r2SCAN meta-GGA gives CeMgSn in Pnma an occupation n_5d per Ce atom of 2.3, a Ce 5d-band center vs. E$_{F}$ (occupied states) of -1.93 eV, an occupation n_4f per Ce atom of 1.2, a Ce 4f-band center vs. E$_{F}$ (occupied states) of -0.59 eV, an occupation n_5s per Sn atom of 1.5 and a Sn 5s-band center vs. E$_{F}$ (occupied states) of -7.73 eV.

r2SCAN+U predicts that PbFe2(P2O7)2 in P-1 has an occupation n_6s per Pb atom of 1.9, a band center ε_6s − E$_{VBM}$ of occupied Pb states of -5.23 eV, an occupation n_6p per Pb atom of 0.7, a band center ε_6p − E$_{VBM}$ of occupied Pb states of -3.58 eV, an occupation n_3d per Fe atom of 5.6 and a band center ε_3d − E$_{VBM}$ of occupied Fe states of -5.69 eV.

r2SCAN meta-GGA predicts that NiRh$_{2}$Te$_{4}$ in Fd$\bar{3}$m has an occupation n_3d per Ni atom of 8.9, a Ni 3d-band center vs. E$_{F}$ (occupied states) of -1.82 eV, an occupation n_4d per Rh atom of 8.3, a Rh 4d-band center vs. E$_{F}$ (occupied states) of -2.90 eV, an occupation n_5s per Te atom of 1.8 and a Te 5s-band center vs. E$_{F}$ (occupied states) of -11.99 eV.

r2SCAN meta-GGA gives Ti3VS4 in P2/m an occupation n_3d per Ti atom of 3.0, a Ti 3d-band center vs. E$_{F}$ (occupied states) of -2.50 eV, an occupation n_3d per V atom of 3.9, a V 3d-band center vs. E$_{F}$ (occupied states) of -2.16 eV, an occupation n_3p per S atom of 4.7 and a S 3p-band center vs. E$_{F}$ (occupied states) of -5.42 eV.

r2SCAN+rVV10 gives BaBr$_{9}$Cs$_{3}$Mg$_{2}$ in P$\bar{3}$m1 an occupation n_5p per Cs atom of 6.0, a band center ε_5p − E$_{VBM}$ of occupied Cs states of -6.69 eV, an occupation n_5p per Ba atom of 6.0, a band center ε_5p − E$_{VBM}$ of occupied Ba states of -11.06 eV, an occupation n_4p per Br atom of 5.8 and a band center ε_4p − E$_{VBM}$ of occupied Br states of -1.18 eV.

r2SCAN meta-GGA predicts that Pd$_{6}$ScZr in P4/mmm has an occupation n_3d per Sc atom of 1.7, a Sc 3d-band center vs. E$_{F}$ (occupied states) of -2.61 eV, an occupation n_4d per Zr atom of 2.8, a Zr 4d-band center vs. E$_{F}$ (occupied states) of -3.06 eV, an occupation n_4d per Pd atom of 9.3 and a Pd 4d-band center vs. E$_{F}$ (occupied states) of -2.93 eV.

r2SCAN+rVV10 predicts that C$_{20}$H$_{22}$F$_{4}$I$_{2}$N$_{4}$O$_{2}$ in P$\bar{1}$ has an occupation n_2p per N atom of 3.7, a band center ε_2p − E$_{VBM}$ of occupied N states of -4.51 eV, an occupation n_5p per I atom of 4.9, a band center ε_5p − E$_{VBM}$ of occupied I states of -0.63 eV, an occupation n_2p per F atom of 5.2 and a band center ε_2p − E$_{VBM}$ of occupied F states of -5.59 eV.

r2SCAN meta-GGA predicts that AuGe$_{5}$La$_{8}$ in I$\bar{4}$ has an occupation n_4s per Ge atom of 1.4, a Ge 4s-band center vs. E$_{F}$ (occupied states) of -7.69 eV, an occupation n_4p per Ge atom of 3.0 and a Ge 4p-band center vs. E$_{F}$ (occupied states) of -1.50 eV.